Computed values

* La2CdSi (Pmmm): MACE-MPA-0 (machine-learned potential) (remark: doubtful: it relaxed to a cell whose proportions differ from the given one's by over 8%) shear modulus (VRH average) 17.86 GPa, VRH-averaged elastic modulus E 48.11 GPa, elastic stiffness constant C11 74.64 GPa, elastic stiffness constant C12 59.15 GPa, elastic stiffness constant C13 38.34 GPa, elastic stiffness constant C33 62.21 GPa
* RuCuAl4 (R-3m): DFT-PBEsol (remark: without LO-TO splitting) highest Γ-point phonon frequency 315 cm^-1
* Ge4S7Te (Pm), on the lattice of Hf4S7Te: r²SCAN+D3(BJ) lowest ω_opt(Γ) (< 0 if imaginary) 20.38 cm^-1
* NbVN2 (Pmm2), 2 + 2 superlattice: PET-MAD-S 1.6 (machine-learned potential) formation energy -1.31 eV atom⁻¹
* W3Mo (Pm-3n): rev-vdW-DF2 (remark: doubtful: it includes the strain energy of another functional's geometry) formation energy 0.12 eV atom⁻¹
* CaIr2SiGe (I4mm): DFT-PBEsol elastic stiffness constant C33 224.6 GPa, elastic stiffness constant C44 72.57 GPa, ν_H 0.253, speed of sound (longitudinal, polycrystalline) 5.014 km/s, S-wave velocity of the polycrystalline material 2.884 km/s, Debye temperature from elastic constants 370.7 K
* Rb2Cs2ThO4 (C2/m): DFT-PBEsol average electron effective mass 0.49 m_0
* scheelite-type SrMoO4 (I41/a), +1.5% biaxial strain in the (100) plane: r²SCAN+rVV10 strain energy 2.192 meV per atom, average in-plane stress (tensile positive) 1.612 GPa